LaY4Al2 (R-3m); r2SCAN+SOC (remark: doubtful: it includes the strain energy of another functional's geometry); E_f -0.2 eV atom⁻¹
scheelite-type CaMoO4; AM05 (remark: doubtful: it includes the strain energy of another functional's geometry); E_f -2.6 eV atom⁻¹ [experiment: formation enthalpy -369.5 kcal/mol, or -2.671 eV/atom (298 K)]
ScCoGe (P-62m); DFT (LDA) (remark: doubtful: it includes the strain energy of another functional's geometry); E_f -0.7 eV atom⁻¹
Hf2Zr2SiC2 (Cmcm); DFT-HSE06; E_f -0.9 eV atom⁻¹
TiGa3O6 (R3); rMS-RPBEl (remark: doubtful: it includes the strain energy of another functional's geometry); E_f -1.9 eV atom⁻¹
SrMgSn (Pnma); SCAN+rVV10 (remark: doubtful: it includes the strain energy of another functional's geometry); E_f -0.7 eV atom⁻¹
PdPt3Cu2Al2 (Fmm2); DFT-PBEsol; E_f -0.7 eV atom⁻¹
TaCrFe2Ir12 (Pmm2); DFT-PBEsol (remark: not the ground state); E_f -0.2 eV atom⁻¹